Simulation summary

compound  system  method  remark  result
amorphous In-Zn oxide (In:Zn = 5:1)  metal atom (of those within 4 Å) whose 1s level changes most at interstitial H (charge +1)  r2SCAN ΔSCF  not checked against measurements; a learned potential made the glass; without the cell's charged background, about 0.2 eV higher per unit of positive charge; some sites include a lasting rearrangement of the glass  core-level Zn 2p binding-energy shift (relative to its element's mean in the defect-free film, mean over 7 sites where that is Zn) 0.18 eV; core-level Zn 2p binding-energy shift (relative to its element's mean in the defect-free film, lowest of 7 sites where that is Zn) -0.36 eV; core-level Zn 2p binding-energy shift (relative to its element's mean in the defect-free film, highest of 7 sites where that is Zn) 0.57 eV
amorphous In-Zn oxide (In:Zn = 1:5)  Zn atom (with a share of the trapped electrons; neighbours O at 1.93 and 1.96 Å; nearest metal Zn at 2.51 Å; 1.59 Å from the defect) at an O vacancy with one H 2.7 Å away (charge -1; as H on metal; the missing O was bonded to 4 Zn; the metals nearest to the vacant site are Zn at 1.6 Å, Zn at 1.7 Å, Zn at 1.7 Å, Zn at 2.8 Å and Zn at 3.1 Å)  r2SCAN ΔSCF  not checked against measurements; a learned potential made the glass; metals trap two of the electrons, and in HSE06 such forms are almost never as stable as charge +1; without the cell's charged background, about 0.2 eV higher per unit of positive charge  core-level Zn 2p binding-energy shift (relative to its element's mean in the defect-free film) 0.47 eV
amorphous mixed oxide of indium, gallium and zinc in the atomic proportions 1:1:2  Zn atom (neighbours O at 1.87, 1.87 and 1.92 Å; nearest metal Zn at 2.83 Å; 2.45 Å from the defect) at an O vacancy (charge +2; the missing O was bonded to 2 In, 1 Ga and 1 Zn; nearest metals In at 2.3 Å, Zn at 2.5 Å, Ga at 2.8 Å, In at 2.8 Å and Ga at 3.0 Å)  LAK ΔSCF on r2SCAN geometries  not checked against measurements; a learned potential made the glass; without the cell's charged background, about 0.2 eV higher per unit of positive charge  core-level Zn 2p binding-energy shift (relative to its element's mean in the defect-free film) 1.00 eV
amorphous phase of InGaZnO4 (270 K/ps quench)  Zn atom (neighbours O at 1.93, 1.95, 2.11 and 2.16 Å; nearest metal Ga at 2.98 Å; 3.5 Å from the defect) at an O vacancy (charge +2; the missing O was bonded to 1 In and 2 Ga; nearest metals Ga at 2.0 Å, In at 2.1 Å, In at 2.8 Å, Ga at 3.0 Å and Ga at 3.1 Å)  LAK ΔSCF on r2SCAN geometries  not checked against measurements; a learned potential made the glass; without the cell's charged background, about 0.2 eV higher per unit of positive charge  core-level Zn 2p binding-energy shift (relative to its element's mean in the defect-free film) 1.01 eV
a-In-Zn-O (cation ratio In:Zn = 1:2)  Zn atom (neighbours O at 1.96, 2.02, 2.02 and 2.07 Å; nearest metal Zn at 3.17 Å; 2.24 Å from the defect) at interstitial H (charge +1; as a hydroxyl; nearest metals Zn at 2.2 Å, Zn at 2.5 Å, In at 2.6 Å, In at 2.6 Å and In at 2.8 Å)  HSE06 ΔSCF on r2SCAN geometries  not checked against measurements; a learned potential made the glass; without the cell's charged background, about 0.2 eV higher per unit of positive charge  core-level Zn 2p binding-energy shift (relative to its element's mean in the defect-free film) 0.24 eV
amorphous SiO2 film on amorphous InGaZnO4  Zn atom (bonded to 4 O at 1.92 to 2.07 Å; 2.4 Å from the defect's centre; 6.1 Å into the amorphous InGaZnO4 from the other interface) at an O vacancy with added H (charge +3; 6.3 Å into the amorphous InGaZnO4 from the interface) in a stack  PBEsol ΔSCF on HSE06 geometries  atoms' shifts narrowly missed their lab check; one small model of the interface; includes a wider rearrangement of the stack; an unsure alignment; atoms move off their sites; the passivant doesn't stay bonded at the defect  core-level Zn 2p binding-energy shift (relative to the same atom without the defect) 0.98 eV; initial-state part of the Zn 2p shift (relative to the same atom without the defect) 1.09 eV; final-state (screening) part of the Zn 2p shift (relative to the same atom without the defect) -0.11 eV
amorphous In-Zn oxide (In:Zn = 1:1)  Zn atom (neighbours O at 1.88, 1.90 and 2.03 Å; H at 1.65 Å; nearest metal Zn at 2.90 Å; 1.65 Å from the defect) at an O vacancy holding one H (charge +1; as H on metal; the missing O was bonded to 1 In and 2 Zn; nearest metals Zn at 1.8 Å, In at 2.1 Å, Zn at 2.4 Å, Zn at 3.4 Å and Zn at 3.5 Å)  HSE06 ΔSCF on r2SCAN geometries  not checked against measurements; a learned potential made the glass; the structure isn't a minimum in HSE06; without the cell's charged background, about 0.2 eV higher per unit of positive charge  core-level Zn 2p binding-energy shift (relative to its element's mean in the defect-free film) 0.36 eV
a-In-Zn-O (cation ratio In:Zn = 1:3)  Zn atom (with a share of the trapped electrons; neighbours O at 1.88, 1.97 and 2.13 Å; nearest metal In at 2.50 Å; 1.91 Å from the defect) at an O vacancy with one H 3.4 Å away (charge -1; as H on metal; the missing O was bonded to 4 Zn; the metals nearest to the vacant site are In at 1.8 Å, Zn at 1.9 Å, Zn at 1.9 Å, Zn at 2.7 Å and Zn at 3.1 Å)  r2SCAN ΔSCF  not checked against measurements; a learned potential made the glass; it may ionize in a larger cell; metals trap two of the electrons, and in HSE06 such forms are almost never as stable as charge +1; without the cell's charged background, about 0.2 eV higher per unit of positive charge  core-level Zn 2p binding-energy shift (relative to its element's mean in the defect-free film) 0.07 eV
amorphous Ga-Zn oxide (Ga:Zn = 1:2)  Zn atom (neighbours O at 1.96, 1.97, 2.02 and 2.06 Å; nearest metal Zn at 2.86 Å; 3.05 Å from the defect) at interstitial H (charge +1; as a hydroxyl; nearest metals Zn at 2.3 Å, Zn at 2.4 Å, Ga at 2.6 Å, Zn at 2.7 Å and Zn at 3.1 Å)  HSE06 ΔSCF on r2SCAN geometries  not checked against measurements; a learned potential made the glass; includes a lasting rearrangement of the glass; without the cell's charged background, about 0.2 eV higher per unit of positive charge  core-level Zn 2p binding-energy shift (relative to its element's mean in the defect-free film) 0.26 eV
amorphous mixed oxide of indium, gallium and zinc in the atomic proportions 4:2:3  Zn atom (neighbours O at 1.94, 1.94 and 2.06 Å; H at 1.58 Å; nearest metal Zn at 2.87 Å; 1.58 Å from the defect) at interstitial H (charge -1; as H on metal; nearest metals Zn at 1.6 Å, In at 2.0 Å, Zn at 2.7 Å, Zn at 2.8 Å and Zn at 3.1 Å)  HSE06 ΔSCF on r2SCAN geometries  not checked against measurements; a learned potential made the glass; usually not the lowest form at this charge; includes a lasting rearrangement of the glass; without the cell's charged background, about 0.2 eV higher per unit of positive charge  core-level Zn 2p binding-energy shift (relative to its element's mean in the defect-free film) 0.08 eV
a-In-Zn-O (cation ratio In:Zn = 2:1)  Zn atom (neighbours O at 1.99, 2.00 and 2.02 Å; H at 1.67 Å; nearest metal Zn at 3.02 Å; 1.67 Å from the defect) at interstitial H (charge -1; as H on metal; nearest metals Zn at 1.7 Å, In at 2.0 Å, Zn at 2.5 Å, In at 3.1 Å and In at 3.3 Å)  HSE06 ΔSCF on r2SCAN geometries  not checked against measurements; a learned potential made the glass; usually not the lowest form at this charge; includes a lasting rearrangement of the glass; without the cell's charged background, about 0.2 eV higher per unit of positive charge  core-level Zn 2p binding-energy shift (relative to its element's mean in the defect-free film) -0.02 eV
a-Ga-Zn-O (cation ratio Ga:Zn = 2:1)  Zn atom (with a share of the trapped electrons; neighbours O at 1.95, 1.96 and 2.04 Å; nearest metal Ga at 2.33 Å; 3.9 Å from the defect) at interstitial H (charge -1; as a hydroxyl; nearest metals Zn at 2.3 Å, Ga at 2.4 Å, Zn at 2.9 Å, Ga at 2.9 Å and Ga at 3.1 Å)  r2SCAN ΔSCF  not checked against measurements; a learned potential made the glass; metals trap two of the electrons; includes a lasting rearrangement of the glass; without the cell's charged background, about 0.2 eV higher per unit of positive charge  core-level Zn 2p binding-energy shift (relative to its element's mean in the defect-free film) -0.75 eV